| formula | symmetry | system | theory | theoretical direct gap E_g,dir [eV] |
|---|---|---|---|---|
| Sn5Ge3O8 | P4mm, #99 | P4mm ordering, 17% unlike pairs | HSE06@PBE | 1.284 |
| AlGa5N6 | Cm, #8 | - | GW (G0W0@PBE) | 3.491 |